DFT results

compound & symmetry & system & theory & remark & substitution energy [eV] \\
\hline
LaZnSi (lanthanum zinc silicide) & P$\bar{6}$m2, no. 187 & substitutional silver impurity at the zinc site (Ag$_{Zn}$), 1 in 8 & r2SCAN+SOC & - & 0.49 \\
ZrNi$_{2}$Si$_{2}$ (zirconium nickel silicide) & I4/mmm, no. 139 & substitutional cobalt impurity at the nickel site (Co$_{Ni}$), 1 in 10 & DFT-LDA & doubtful: it includes the strain energy of another functional's geometry & 0.24 \\
LaAg$_{8}$Te$_{6}$ (lanthanum silver telluride) & R$\bar{3}$, no. 148 & substitutional antimony impurity at the silver site (Sb$_{Ag}$) (7-fold site), 1 in 16 & GGA-PBEsol & - & 0.49 \\
TiNbCo$_{4}$Ag$_{2}$ intermetallic & P$\bar{4}$m2, no. 115 & substitutional tantalum impurity at the niobium site (Ta$_{Nb}$), 1 in 4 & GGA-PBEsol & - & -0.18 \\
WNi$_{7}$ intermetallic & P$\bar{6}$m2, no. 187 & substitutional cobalt impurity at the nickel site (Co$_{Ni}$) (site 3 of 3), 1 in 21 & PET-OMat-S (machine-learned potential) & - & 0.16 \\
K$_{2}$CuBr$_{3}$ (potassium copper bromide) & Pnma, no. 62 & substitutional iodine impurity at the bromine site (I$_{Br}$) (site 1 of 3), 1 in 24 & r2SCAN+D4 & - & 0.57 \\
perovskite GdCrO$_{3}$ & - & substitutional chlorine impurity at the oxygen site (Cl$_{O}$) (4-fold site), 1 in 24 & r2SCAN meta-GGA & not the ground state & 5.11 \\
BaRuO$_{4}$ (barium ruthenium oxide) & P2$_{1}$/c, no. 14 & substitutional fluorine impurity at the oxygen site (F$_{O}$) (site 4 of 4), 1 in 16 & HSE06 hybrid DFT & - & -1.06 \\
Ni3Ti-type TiPd$_{3}$ & - & substitutional antimony impurity at the palladium site (Sb$_{Pd}$) (site 2 of 2), 1 in 36 & GGA-PBEsol & - & 1.32 \\
layered hexagonal MgMoN$_{2}$ & - & substitutional germanium impurity at the magnesium site (Ge$_{Mg}$), 1 in 8 & GGA-PBEsol & - & 4.18 \\
LaPdGeN & P4/nmm, no. 129 & substitutional oxygen impurity at the nitrogen site (O$_{N}$), 1 in 8 & r2SCAN meta-GGA & - & -2.38 \\
Cu$_{2}$C$_{3}$S$_{3}$ & P$\bar{1}$, no. 2 & substitutional tin impurity at the sulfur site (Sn$_{S}$) (site 2 of 3), 1 in 12 & r2SCAN meta-GGA & - & 1.45 \\
Zr$_{3}$Au$_{3}$Cu$_{2}$ intermetallic & P$\bar{6}$2m, no. 189 & substitutional niobium impurity at the zirconium site (Nb$_{Zr}$), 1 in 9 & r2SCAN meta-GGA & - & 1.16 \\
HfZr2S4Se2 & P3m1 & Lu substituting for Hf, 1 in 4 & rVV10 & doubtful & 0.04 \\
Mg3HgS4 & Cmmm & As substituting for S (next to 2 Hg and 4 Mg), 1 in 16 & GGA-PBEsol & - & 2.31 \\
Ba5CrN5 & C2/m & As substituting for N (site 1 of 3), 1 in 20 & PET-OMat-S (machine-learned potential) & - & -0.41 \\